Calculations on Li2Ti3O7 in No. 11 with r²SCAN yield a bulk modulus of 103 GPa.